DFT results

Q: What does SCAN+rVV10 give for BeMn5Te6 (Cm, no. 8) (remark: not the ground state; doubtful: it includes the strain energy of another functional's geometry)?
A: The enthalpy of mixing ΔH_mix from the F-43m end members BeTe and MnTe is 13.52 meV atom⁻¹.